Simulation summary

Crystal	System	Functional	Remark	Result
a-HfO$_2$ with an OH site density of 6.7 sites/nm²	reaction [C4H9S]* + Hf(MeCp)2Me(OMe) → Me* + [C4H9S]Hf(MeCp)2(OMe) (Hf(MeCp)2Me(OMe) = methoxo(methyl)bis(methylcyclopentadienyl)hafnium) at a full inhibitor layer of butanethiol (bound by BuSH + OH* → C4H9S* + H2O; 3.3 per nm²), less one molecule per cell,, 1.19 nm² cell	rev-vdW-DF2//r²SCAN+rVV10	not checked against measurements; one patch of a glass that a learned potential made	TS energy relative to separated reactants 0.68 eV; activation energy from the adsorbed state 1.51 eV; reaction energy to the adsorbed products, relative to the separated reactants 0.64 eV; reaction energy between isolated reactants and isolated products 1.42 eV
a-Al$_2$O$_3$ with an OH site density of 7.2 sites/nm²	reaction [C2H3O2]* + MoF6 → F* + [C2H3O2]MoF5* at a full inhibitor layer of acetic acid (bound by AcOH + OH* → C2H3O2* + H2O; 5.4 per nm²), less one molecule per cell,, 1.11 nm² cell	rev-vdW-DF2//r²SCAN+rVV10	not checked against measurements; from a constrained structure, not a true saddle; one patch of a glass that a learned potential made; the reference layer relaxed to a lower form; the slab has a lower form	TS energy relative to separated reactants 0.45 eV; activation energy from the adsorbed state 0.82 eV
amorphous Si3N4 with 4.3 NH2 and 4.3 NH per nm²	reaction N-H* + Hf(MeCp)2Me(OMe) → N-Hf(MeCp)2(OMe)* + CH4 (Hf(MeCp)2Me(OMe) = methoxo(methyl)bis(methylcyclopentadienyl)hafnium) at a full inhibitor layer of butanal (bound by butanal → C4H8O*; 0.9 per nm²), 1.16 nm² cell	rev-vdW-DF2//r²SCAN+rVV10	not checked against measurements; its edge-sharing tetrahedra may be unusually reactive; one patch of a glass that a learned potential made; the slab has a lower form	TS energy relative to separated reactants 0.10 eV; activation energy from the adsorbed state 1.09 eV; ΔE‡ shift of the TS level by the inhibitor (inhibited − uninhibited, best site on each) -0.08 eV; reaction energy to the adsorbed products, relative to the separated reactants -1.66 eV; reaction energy between isolated reactants and isolated products -1.63 eV
amorphous SiO$_2$ with a methylated surface, used as a model of SiOCH, having 2.8 Si-CH$_3$ and 1.4 OH per square nanometer	reaction O-H* + Ru(tmm)(CO)3 → O-Ru(CO)3(tmm·H)* (Ru(tmm)(CO)3 = tricarbonyl(trimethylenemethane)ruthenium) at a full inhibitor layer of tris(dimethylamino)(methyl)silane (bound by SiMe(NMe2)3 + H* → SiC5H15N2* + C2H7N; 0.7 per nm²), 1.45 nm² cell	r²SCAN+rVV10	not checked against measurements; one patch of a glass that a learned potential made; the slab may have a lower form	TS energy relative to separated reactants 1.21 eV; activation energy from the adsorbed state 1.77 eV; ΔE‡ shift of the TS level by the inhibitor (inhibited − uninhibited, best site on each) 0.76 eV; reaction energy to the adsorbed products, relative to the separated reactants 0.29 eV
clean W(110) surface	reaction Zr(NMe2)4 → C8H23N4Zr* + H* (by C-H scission; Zr(NMe2)4 = tetrakis(dimethylamido)zirconium) at a full inhibitor layer of bis(dimethylamino)dimethylsilane (bound by SiMe2(NMe2)2 → SiC4H12N* + C2H6N*; 1.3 per nm²), less one molecule per cell,, 1.48 nm² cell	r²SCAN+rVV10	not checked against measurements	TS energy relative to separated reactants -2.16 eV; ΔE‡ shift of the TS level by the inhibitor (inhibited − uninhibited, best site on each) 1.62 eV; reaction energy to the adsorbed products, relative to the separated reactants -3.34 eV
bare Ru(0001)	reaction Hf(MeCp)2Me(OMe) → Hf(MeCp)2(OMe)* + Me* (Hf(MeCp)2Me(OMe) = methoxo(methyl)bis(methylcyclopentadienyl)hafnium) at a full inhibitor layer of butanethiol (bound by BuSH → C4H9S* + ½ H2; 5.7 per nm²), less one molecule per cell,, 1.57 nm² cell	optB88-vdW//r²SCAN+rVV10	not checked against measurements; from a constrained structure, not a true saddle	TS energy relative to separated reactants 1.60 eV; activation energy from the adsorbed state 2.61 eV; ΔE‡ shift of the TS level by the inhibitor (inhibited − uninhibited, best site on each) 2.91 eV
hydroxylated monoclinic ZrO2(-111), with 4.5 bridging OH per nm²	reaction [C6H5N]H* + HfCl4 → [C6H5N]HfCl3* + HCl at a full inhibitor layer of aniline (bound by aniline + OH* → C6H6N* + H2O; 2.3 per nm²), less one molecule per cell,, 1.33 nm² cell	ωB97M-V//r²SCAN+rVV10	not checked against measurements; a higher saddle may lie on the way; from a constrained structure, not a true saddle	TS energy relative to separated reactants -1.45 eV; activation energy from the adsorbed state 1.74 eV
bare Mo(110)	reaction Mo(NMe2)4 → Mo(NMe2)3* + NMe2* (Mo(NMe2)4 = tetrakis(dimethylamido)molybdenum) at a full inhibitor layer of butanethiol (bound by BuSH → C4H9S* + ½ H2; 5.9 per nm²), 1.54 nm² cell	rev-vdW-DF2//r²SCAN+rVV10	not checked against measurements; a surface atom is drawn up, over an unknown barrier; from a constrained structure, not a true saddle	TS energy relative to separated reactants 7.25 eV; activation energy from the adsorbed state 7.66 eV; ΔE‡ shift of the TS level by the inhibitor (inhibited − uninhibited, best site on each) 11.10 eV
amorphous TiO2 with 4.1 OH per nm²	reaction O-H* + Hf(NMe2)4 → O-Hf(NMe2)3* + HNMe2 (Hf(NMe2)4 = tetrakis(dimethylamido)hafnium) at a full inhibitor layer of 3-hexyne (bound by hexyne + H* → C6H11*; 2.7 per nm²), less one molecule per cell,, 1.46 nm² cell	HSE06-D3(BJ)//r²SCAN+rVV10	not checked against measurements; one patch of a glass that a learned potential made; the top may be a constrained point on the way into the layer	TS energy relative to separated reactants -0.57 eV; ΔE‡ shift of the TS level by the inhibitor (inhibited − uninhibited, best site on each) 1.76 eV
clean Cu(111) surface	reaction Hf(NMe2)4 → Hf(NMe2)3* + NMe2* (Hf(NMe2)4 = tetrakis(dimethylamido)hafnium) at a full inhibitor layer of butanethiol (bound by BuSH → C4H9S* + ½ H2; 6.1 per nm²), 1.48 nm² cell	optB88-vdW//r²SCAN+rVV10	not checked against measurements; a surface atom is drawn up, over an unknown barrier; from a constrained structure, not a true saddle; its electronic state is in doubt	TS energy relative to separated reactants 2.95 eV; activation energy from the adsorbed state 3.67 eV
model ruthenium native oxide, disordered RuO$_2$ on Ru(0001), OH density 3.8 per nm²	reaction MoOF4 → MoOF3* + F*, 1.57 nm² cell	optB88-vdW//r²SCAN+rVV10	r2SCAN+rVV10 missed its lab check on barriers; a structure isn't fully relaxed; its electronic state is in doubt; one patch of a glass that a learned potential made	TS energy relative to separated reactants -0.89 eV
non-crystalline SiBCN with 8 atom % H (represented by Si$_{28}$B$_{24}$N$_{54}$C$_8$H$_{10}$)	reaction Si-C + H2O → Si-OH + H-C of one molecule with one Si-C bond, mean over 3 typical bonds	r²SCAN on r²SCAN+rVV10 geometries	barely checked against measurements; the glass is a bond-switching model; this glass's gap and easiest reactions may be those of defects; probably about 0.2 eV too low, to judge by coupled cluster on molecules; many such bonds gave no path; at some sites the attacked bond doesn't fully break	E(TS) − E(free molecule) − E(empty glass) 3.06 eV; transition-state energy above the molecule's lowest state beside the bond 1.91 eV